{"formula": "TiTaPt2Al4", "sg": "Pmm2", "xc": "EAM (force field)", "volume [Å³ per atom]": 16}
{"formula": "U2Ir2In", "sg": "P4/mbm", "xc": "CHGNet 0.3.0 (machine-learned potential)", "volume [Å³ per atom]": 21}